transition-state theory on optB88-vdW//r2SCAN+rVV10 gives bis(acetylacetonato)dicarbonylruthenium adsorbed on a full inhibitor layer of bis(dimethylamino)dimethylsilane (bound by SiMe2(NMe2)2 + H* → SiC4H12N* + C2H7N; 0.7 per nm²) on methyl-functionalized amorphous SiO$_{2}$ (model of SiOCH) with 2.8 Si-CH$_{3}$/nm² and 1.4 OH/nm² (lateral cell area: 1.45 nm²) (remark: not checked against measurements; one patch of a glass that a learned potential made; the slab may have a lower form; with estimated vibrations) a Arrhenius activation energy of molecular desorption (250 °C) of 0.99 eV, a log10 of the rate constant of molecular desorption in s⁻¹ (150 °C) of 6.9, a log10 of the rate constant of molecular desorption in s⁻¹ (250 °C) of 9.1 and a log10 of the rate constant of molecular desorption in s⁻¹ (350 °C) of 10.7.

transition-state theory on HSE06-D3(BJ)//r2SCAN+rVV10 gives tris(dimethylamino)silane adsorbed on amorphous Si$_{3}$N$_{4}$ surface with 4.3 NH$_{2}$ nm⁻² and 4.3 NH nm⁻² (lateral cell area: 1.16 nm²) (remark: not checked against measurements; one patch of a glass that a learned potential made; the reference surface relaxed to a lower form; the slab has a lower form) a Arrhenius activation energy of molecular desorption (250 °C) of 0.81 eV, a log10 of the rate constant of molecular desorption in s⁻¹ (150 °C) of 8.6, a log10 of the rate constant of molecular desorption in s⁻¹ (250 °C) of 10.4, a log10 of the rate constant of molecular desorption in s⁻¹ (350 °C) of 11.6 and a log10 of the rate constant of molecular desorption in s⁻¹ (450 °C) of 12.5.

transition-state theory on r2SCAN+rVV10 gives bis(dimethylamino)dimethylsilane adsorbed on clean Ru(0001) surface (lateral cell area: 1.01 nm²) a Arrhenius activation energy of molecular desorption (250 °C) of 2.03 eV, a log10 of the prefactor of molecular desorption in s⁻¹ (250 °C) of 20.5, a log10 of the rate constant of molecular desorption in s⁻¹ (150 °C) of -3.6, a log10 of the rate constant of molecular desorption in s⁻¹ (250 °C) of 1.0, a log10 of the rate constant of molecular desorption in s⁻¹ (350 °C) of 4.1 and a log10 of the rate constant of molecular desorption in s⁻¹ (450 °C) of 6.4.